Simulation summary

a polar Pca2_1 Hf0.5Zr0.5O2(001) slab between the (110) faces of two tungsten electrodes shorted together (8 cation planes thick, ordered alloy, at +1% biaxial strain, bcc W strained to fit the film, abrupt single-domain model, polarization counted from cubic fluorite, at the interface that the polarization points toward) was studied in r2SCAN+rVV10 (remark: not checked against measurements), where its areal density of contacts from the film's O to the electrode's W equals 8.7 per nm², its shortest length of contacts from the film's O to the electrode's W equals 2.02 Å, its mean length of contacts from the film's O to the electrode's W equals 2.09 Å, its areal density of contacts from the film's Zr to the electrode's W equals 14.8 per nm², its shortest length of contacts from the film's Zr to the electrode's W equals 2.82 Å and its mean length of contacts from the film's Zr to the electrode's W equals 3.26 Å.

a polar Pca2_1 ZrO2(001) slab between the (110) faces of two tungsten electrodes shorted together (6 cation planes thick, bcc W strained to fit the film, abrupt single-domain model, polarization counted from cubic fluorite, at the interface that the polarization points away from) was studied in r2SCAN+rVV10 (remark: not checked against measurements), where its areal density of contacts from the film's O to the electrode's W equals 17.5 per nm², its shortest length of contacts from the film's O to the electrode's W equals 2.04 Å, its mean length of contacts from the film's O to the electrode's W equals 2.16 Å, its areal density of contacts from the film's Zr to the electrode's W equals 28.8 per nm², its shortest length of contacts from the film's Zr to the electrode's W equals 2.99 Å and its mean length of contacts from the film's Zr to the electrode's W equals 3.47 Å.